Computed values

formula	case	functional	remark	result
dehydrated a-SiO2 (strained, exposed Si sites, 1.4 free OH nm⁻²)	C atom (bonded to H, C and N; one of 2 alike) of intact adsorbed 1,3-dimethylimidazol-2-ylidene, θ = 0.69 nm⁻²	r²SCAN on r²SCAN+rVV10 geometries	one small patch, and a learned potential made the glass; the surface is metastable, as it has a lower form	Bader charge on C in the ground state 0.39 e; q_Bader(C) with the core hole (hole charge included) -0.76 e; Bader electron gain ΔN of the adsorbate in response to core ionization (overestimates the transferred charge) 0.12
Ru(0001), with a quarter layer of O in hcp hollows (2×2)	C atom (bonded to 3 H and C; one of 3 alike) of intact adsorbed (2,4-dimethylpentadienyl)(ethylcyclopentadienyl)ruthenium, coverage 0.99 per nm²	r²SCAN on r²SCAN+rVV10 geometries	the hole is probably overscreened in this small cell	q_Bader(C) with the core hole (hole charge included) -1.14 e; Bader electron gain ΔN of the adsorbate in response to core ionization (overestimates the transferred charge) 0.44
(-111)-oriented monoclinic HfO2 after surface hydroxylation (2.3 × 10¹⁴ terminal and 2.3 × 10¹⁴ bridging OH groups/cm²)	C atom (bonded to 3 C) of intact adsorbed benzaldehyde, θ = 0.76 nm⁻²	r²SCAN on r²SCAN+rVV10 geometries	-	Bader charge on C in the ground state -0.10 e; q_Bader(C) with the core hole (hole charge included) -1.24 e; Bader electron gain ΔN of the adsorbate in response to core ionization (overestimates the transferred charge) 0.13
clean (0001)-oriented α-Al2O3 surface	C atom (bonded to 3 H and N; one of 4 alike) of intact adsorbed Zr(NEtMe)4, θ = 0.73 nm⁻²	r²SCAN on r²SCAN+rVV10 geometries	-	Bader charge on C in the ground state 0.23 e; q_Bader(C) with the core hole (hole charge included) -0.80 e; Bader electron gain ΔN of the adsorbate in response to core ionization (overestimates the transferred charge) 0.12; peak-to-peak variation of the initial-state carbon 1s shift among like atoms 0.11 eV